Simulation summary

crystal, symmetry, system, theory, remark, result
GeHg2SnO5, "P3m1, #156", P = 3 GPa, r2SCAN+D3(BJ), -, density of states N(E) averaged over approximately E_F ± 0.2 eV 0.159 states/eV per atom
CuPt-ordered InP0.5As0.5, "R3m, #160", +2% (0001) biaxial strain, PBE, without LO-TO splitting, highest phonon wavenumber at q = 0 (without LO–TO splitting) 284 1/cm
RbCaInP2, P-4m2, +1.2% biaxial strain in the (001) plane, PBEsol, -, cell length a 4.676 angstrom; unit-cell parameter c 7.740 angstrom; D_calc 2.966 g/cm^3; average nearest-neighbor distance 2.867 angstrom; min. P–1NN distance 2.739 angstrom; first-shell P bond distance (max.) 2.739 angstrom
Ga3AlN2P2, "Cmm2, #35", +1.2% (001) biaxial strain, PBEsol, -, cell length a 7.095 angstrom; unit-cell parameter b 7.122 angstrom; unit-cell parameter c 4.873 angstrom; D_calc 4.399 g/cm^3; average nearest-neighbor distance 2.079 angstrom; min. N–1NN distance 1.961 angstrom